Calculated properties

1. Zn8Rh2Ni (Immm): DFT-r2SCAN unscreened Drude plasma frequency ħω_p 5.09 eV, minimum unscreened plasma energy over polarizations 3.72 eV, ħω of the lowest plasmon 13.60 eV, localised surface plasmon Q factor (−ε_1/ε_2) for 633 nm light 0.30, solar absorptance α_s (opaque) 37 %, daylight transmittance of a 10 nm film 28 %
2. Li2YNpCl8 (P2/m): r2SCAN+rVV10 shifted to the HSE06 gap photon energy at which the direct absorption coefficient reaches 1 μm⁻¹ 3.45 eV, calculated absorption onset energy minus bandgap 0.28 eV, photon energy at which the direct absorption coefficient reaches 10 μm⁻¹ 6.90 eV, direct optical absorption coefficient α at λ = 589 nm 0.00 per μm, ideal solar conversion efficiency of a 0.5 micron thick PV cell without phonon-assisted absorption 1.8 %
3. Na3GaCr2Se6 (C2/m): DFT-r2SCAN net magnetization 0.50 μB per atom
4. Sc5CN4 (I4/m): DFT-r2SCAN per-atom electron population of the occupied Sc(3d) states 1.5, band center ε_3d − E_F of occupied Sc states -2.15 eV, per-atom electron population of the occupied C(2p) states 3.3, band center ε_2p − E_F of occupied C states -1.11 eV, per-atom electron population of the occupied N(2p) states 4.2, band center ε_2p − E_F of occupied N states -2.30 eV
5. RuZr2Sc (Imm2): DFT-r2SCAN magnitude of e²qQ/h at the Ru site 68.9 MHz, highest-frequency Ru NQR line 19.4 MHz
6. SmH3 (P-3c1): DFT-HSE06 (remark: 4f levels left out) calculated energy gap 0.43 eV
7. IrPdO4 (P2/m): DFT-r2SCAN mean atomic volume 10.7 A^3/atom
8. IrSnK3Cl8 (Pmn21): r2SCAN+rVV10 average QTAIM charge of K 0.87 e, average QTAIM charge of Sn 1.61 e, average QTAIM charge of Ir 0.70 e, average QTAIM charge of Cl -0.62 e
9. Ag3Pd6Ta (P21/m): DFT-r2SCAN Bader volume averaged over Ta sites 12.7 Å³, Bader volume averaged over Pd sites 16.4 Å³, Bader volume averaged over Ag sites 16.0 Å³
10. AgK2AsO4 (I-4): DFT-r2SCAN m_e* 0.46 m_0
11. GaPtPdLi (I-4m2): DFT-r2SCAN calculated band gap with SOC 0.00 eV
12. NdTlS2 (R-3m): r2SCAN+rVV10 hole eff. mass (ab plane) 0.50 m_0, hole effective mass along [001] 0.23 m_0